Simulation summary

formula; space group; system; expt.; functional; remark; result
mercury chloride HgCl₂; Pnma; ε_biax = +4.5% in the (100) plane; unstrained HgCl2 (Pnma): band gap = 4.4 eV; evGW0@r2SCAN; -; calculated direct band gap 6.130 eV
SrCaNI; P6₃mc; -; -; HSE06; -; incompressibility 49 GPa
Ti2NbCo8Al; Fmmm; +2% biaxial strain in the (001) plane, other dimensions held; -; r2SCAN+rVV10; -; average DOS within approximately ±0.4 eV of the Fermi level 0.930 states/eV per atom
Ni₃InSn₃ intermetallic; Cm; -; -; r2SCAN; doubtful: it includes the strain energy of another functional's geometry; enthalpy of formation -0.16 eV per atom
ordered Mg₀.₅Zn₀.₅S; P4̄m2; -; -; HSE06; -; calculated direct band gap 3.789 eV
BaSrLa2N2O2; R3m; R3m order with 30% unlike pairs; -; HSE06; -; average volume per atom 19.2 A^3/atom
ScSbTe₃; Cmc2₁; -; -; r2SCANh; -; calculated direct band gap 1.538 eV
lanthanum cobalt copper oxide La₂CoCuO₆; R3̄; -; -; PBEsol+DMFT; -; "max. long-lived d moment (PM state) 1.090 μB; largest unscreened (instantaneous) d-shell local moment 1.593 μB"